DFT results

compound & symmetry & system & method & result \\
\hline
Hg3CdS4 & P-43m, #215 & using the Pb3CdS4 cell parameters & r2SCAN & average nearest-neighbour interatomic distance 2.767 Å; average distance from the Hg site to its 4 nearest neighbors 2.788 Å \\
TaIr & Pnma & on the lattice of TaCo & r2SCAN & average nearest-neighbour interatomic distance 2.486 Å; average distance from the Ir site to its 11 nearest neighbors 2.654 Å \\
Ir5Co & Amm2, #38 & up-up-down-down spin configuration & PBEsol & average nearest-neighbour interatomic distance 2.649 Å \\
orthorhombic Bi2Se3 & Pnma, #62 & +1.5% equibiaxial strain in (001), other strain components zero & r2SCAN & average nearest-neighbour interatomic distance 2.768 Å; d_min(Se–first shell) 2.707 Å; d_max from Se to its first coordination shell 3.247 Å \\
Cu4Si & I4/m & +1% uniaxial strain along [110], other dimensions held & r2SCAN & average nearest-neighbour interatomic distance 2.481 Å; d_min(Cu–first shell) 2.473 Å; d_max from Cu to its first coordination shell 2.577 Å \\
Ti2Sn & P63/mmc, #194 & strained +1.2% in shear between [1-100] and [0001] & r2SCAN & average nearest-neighbour interatomic distance 2.757 Å; d_min(Ti–first shell) 2.731 Å; d_max from Ti to its first coordination shell 3.086 Å \\
Hf2TiS6 & C2/m, #12 & using the Hf2TiSe6 cell parameters & r2SCAN+D3(BJ) & average nearest-neighbour interatomic distance 2.506 Å; average distance from the S site to its 3 nearest neighbors 2.532 Å \\
AgNi2VS4 & P-42m, #111 & +2% equibiaxial strain in (001), other strain components zero & PBEsol & average nearest-neighbour interatomic distance 2.247 Å; d_min(Ni–first shell) 2.219 Å; d_max from Ni to its first coordination shell 2.219 Å \\
Ti3Mn2Pd & P4/mmm, #123 & using the Hf3Mn2Pd cell parameters & r2SCAN & average nearest-neighbour interatomic distance 2.702 Å; average first-shell bond length around the Ti site 2.915 Å \\
PtTaF6 & C2/m, #12 & -3.6% equibiaxial strain in (100), other strain components zero & r2SCAN+rVV10 & average nearest-neighbour interatomic distance 1.937 Å; d_min(Pt–first shell) 2.122 Å; d_max from Pt to its first coordination shell 2.122 Å \\
Pb2SnNb3O9 & Cmmm & +1.12% shear strain between [100] and [001] & r2SCAN & average nearest-neighbour interatomic distance 2.189 Å; d_min(Sn–first shell) 2.845 Å; d_max from Sn to its first coordination shell 2.878 Å \\
InSb3Al4N8 & R3m, #160 & using the InGa3Al4N8 cell parameters & r2SCAN & average nearest-neighbour interatomic distance 1.888 Å; average distance from the Sb site to its 4 nearest neighbors 2.122 Å \\